Computed values

compound, symmetry, functional, remark, direction-averaged hole mass m_h (harmonic mean) [m_e]
ordered RbLiTe0.75Se0.25, I4mm, WC, doubtful, 0.806